transition-state theory on rev-vdW-DF2//r²SCAN+rVV10 gives HfI4 adsorbed on a full inhibitor layer of butanethiol (bound by BuSH → C4H9* + S* + ½ H2; 2.7 per nm²), less one molecule per cell, on bare W(110) surface (1.48 nm² cell) (remark: not checked against measurements; with estimated vibrations) a Arrhenius activation energy of molecular desorption (250 °C) of 3.23 eV, a log10 of the rate constant of molecular desorption in s⁻¹ (150 °C) of -19.7, a log10 of the rate constant of molecular desorption in s⁻¹ (250 °C) of -12.3 and a log10 of the rate constant of molecular desorption in s⁻¹ (350 °C) of -7.3.
PBEsol gives ZnO with 33.3% cation-site Mg doping in the layered-hexagonal (h-BN-type) phase, layers held planar (clamped to the wurtzite phase's (0001) plane at -3% biaxial strain, one quasi-random Zn32Mg16O48 cell) (remark: not checked against measurements) a lattice constant a of 3.147 Å and a lattice constant c of 5.583 Å.
r²SCAN with semicore states predicts that an O atom (bonded to 1 In, 1 Ga and 1 Zn at 1.83 to 2.11 Å) in a-InGaZnO (In:Ga:Zn = 1:1:4) (defect-free, quenched sample 3) (remark: such values missed their lab check; a learned potential made the glass) has a quadrupole coupling C_Q of ¹⁷O of 4.70 MHz.
r²SCAN on r²SCAN+rVV10 geometries gives a free-standing HfO2 slab (parent phase: tetragonal P42/nmc, orientation: (110), cation layers: 6) (indexed on a 3.6 × 3.6 × 5.2 Å cell, with 2 NH3 taken up on each face per 26 Å² cell) (remark: not checked against measurements; the film left that phase as it relaxed, and what it became depends on the search; the phase may yet survive in DFT) an excess energy per surface area (mean of both faces, relative to the crystal and free NH3 at 0 K) of 0.288 J/m² and an energy relative to the bulk monoclinic (P21/c) phase and free NH3 at 0 K of 225.4 meV per cation.